{"formula": "α-cristobalite-like carbon dioxide(001)", "case": "slab thickness = 8.5 Å", "xc": "MACE-MPA-0 (machine-learned potential)", "surface energy σ [J/m²]": -0.42}
{"formula": "rock-salt scandium nitride(001)", "sg": "Fm-3m", "case": "slab thickness = 11.2 Å", "xc": "DFT (PBEsol)", "surface energy σ [J/m²]": 1.35}
{"formula": "tetragonal VFe2Co(110)", "sg": "P4/mmm", "case": "slab thickness = 4.0 Å", "xc": "MACE-MPA-0 (machine-learned potential)", "surface energy σ [J/m²]": 2.32}
{"formula": "Cs2AgGaCl6", "sg": "P-3m1", "case": "(11-20) surface, 14.8 Å film", "xc": "DFT (PBE)", "surface energy σ [J/m²]": 0.12}
{"formula": "monoclinic zinc metastannate(001)", "sg": "C2/m", "case": "slab thickness = 11.8 Å", "xc": "MACE-MPA-0 (machine-learned potential)", "surface energy σ [J/m²]": 0.61}
{"formula": "ScGaMgO4", "sg": "R3m", "case": "(11-20) surface, 8.3 Å film", "xc": "PET-OMAD-S (machine-learned potential)", "surface energy σ [J/m²]": 1.23}
{"formula": "monoclinic yttrium niobate(100)", "sg": "P2_1", "case": "slab thickness = 10.4 Å", "xc": "DFT (PBE)", "surface energy σ [J/m²]": 0.84}
{"formula": "rhombohedral titanium(III) oxide(0001)", "sg": "R-3c", "case": "slab thickness = 4.6 Å", "xc": "PBEsol+D3(BJ)", "surface energy σ [J/m²]": 1.84}
{"formula": "rhombohedral ordered In0.8Al0.2P(11-20)", "sg": "R3m", "case": "slab thickness = 8.3 Å", "xc": "DFT (PBEsol)", "remark": "doubtful: it includes the strain energy of another functional's geometry", "surface energy σ [J/m²]": 0.69}
{"formula": "tetragonal tin diselenide(110)", "sg": "I-42d", "case": "slab thickness = 8.2 Å", "xc": "PET-OMat-S (machine-learned potential)", "surface energy σ [J/m²]": 0.41}
{"formula": "monoclinic ordered Hf0.5Zr0.5O2(010)", "sg": "Pc", "case": "slab thickness = 15.9 Å", "xc": "RPBE", "remark": "doubtful: it includes the strain energy of another functional's geometry", "surface energy σ [J/m²]": 0.88}
{"formula": "TiVO4", "sg": "Cmmm", "case": "(100) surface, 12.9 Å film", "xc": "PET-OMat-S (machine-learned potential)", "surface energy σ [J/m²]": 0.29}
{"formula": "cubic tantalum carbide(110)", "sg": "F-43m", "case": "slab thickness = 10.2 Å", "xc": "r2SCAN meta-GGA", "remark": "doubtful: it includes the strain energy of another functional's geometry", "surface energy σ [J/m²]": 2.43, "lab value": "TaC (phase not stated): mean surface energy = 1.29 J/m² (1373 K)"}
{"formula": "Ni2GeSi", "sg": "Pmc21", "case": "(010) surface, 5.7 Å film", "xc": "DFT (PBE)", "surface energy σ [J/m²]": 1.86}
{"formula": "monoclinic silica(010)", "sg": "Cc", "case": "slab thickness = 4.4 Å", "xc": "DFT (PBE)", "surface energy σ [J/m²]": 0.54, "lab value": "SiO2 (amorphous, fused silica): mean surface energy = 0.3 J/m² (approximate, solid-vapour)"}
{"formula": "trigonal AlBNP(11-20)", "sg": "P3m1", "case": "slab thickness = 7.9 Å", "xc": "rev-vdW-DF2", "remark": "doubtful: it includes the strain energy of another functional's geometry", "surface energy σ [J/m²]": 1.52}
{"formula": "alpha-sodium metavanadate(001)", "sg": "C2/c", "case": "slab thickness = 11.1 Å", "xc": "PET-MAD-S 1.6 (machine-learned potential)", "surface energy σ [J/m²]": 0.56}
{"formula": "rhombohedral InGa2Al2P5(11-20)", "sg": "R3m", "case": "slab thickness = 3.9 Å", "xc": "vdW-DF2", "remark": "doubtful: it includes the strain energy of another functional's geometry", "surface energy σ [J/m²]": 0.65}
{"formula": "rhombohedral TiNiSi4(11-20)", "sg": "R-3m", "case": "slab thickness = 3.6 Å", "xc": "PET-OMat-S (machine-learned potential)", "surface energy σ [J/m²]": 1.42}
{"formula": "hexagonal Mn3Ir(0001)", "sg": "P6_3/mmc", "case": "slab thickness = 6.0 Å", "xc": "DFT (PBEsol)", "remark": "doubtful", "surface energy σ [J/m²]": 3.23}
{"formula": "Cd3Hg2S4Se", "sg": "R3m", "case": "(11-20) surface, 4.2 Å film", "xc": "MACE-MPA-0+D3(BJ) (machine-learned potential)", "surface energy σ [J/m²]": 0.37}
{"formula": "tetragonal WGeSi(110)", "sg": "I4mm", "case": "slab thickness = 7.0 Å", "xc": "optB86b-vdW", "remark": "doubtful: it includes the strain energy of another functional's geometry", "surface energy σ [J/m²]": 2.23}
{"formula": "InAlPSb", "sg": "R3m", "case": "(11-20) surface, 6.3 Å film", "xc": "DFT (PBE)", "remark": "doubtful: it includes the strain energy of another functional's geometry", "surface energy σ [J/m²]": 0.37}
{"formula": "monoclinic TiPdSi2(010)", "sg": "P2_1/m", "case": "slab thickness = 3.5 Å", "xc": "PET-OMAD-S (machine-learned potential)", "surface energy σ [J/m²]": 1.48}